A beryllium–magnesium defect pair (Be_C–Mg_C) in diamond (C) (charge +1, spin 1/2, about Cs symmetry, nucleus: C with 3 C at 1.48 to 1.52 Å and 1 Mg at 2.02 Å, with the most spin, mean of 2 alike) was studied in DFT-HSE06, where its A_iso(¹³C) equals 80.5 MHz, its dipolar ¹³C hyperfine coupling constant T (A∥ = a_iso + 2T) equals 48.6 MHz, its Voronoi spin population of the atom equals 0.419 electrons, its s contribution to the site's PAW-sphere spin magnetisation equals 0.020 electrons and its l = 1 component of the spin population in the atom's PAW sphere equals 0.263 electrons.
A carbon–gallium defect pair (C_Si–Ga_Si) in 4H-SiC (4H polytype, charge 0, spin 1/2, on the hexagonal site of Si and the quasi-cubic site of Si, about Cs symmetry, nucleus: C with 4 Si at 1.88 to 1.89 Å, 2.97 Å from the atom with the most spin, mean of 2 alike) was studied in DD-PBE0 on HSE06 geometries, where its A_iso(¹³C) equals 6.90 MHz, its dipolar ¹³C hyperfine coupling constant T (A∥ = a_iso + 2T) equals 6.47 MHz and its Voronoi spin population of the atom equals 0.057 electrons.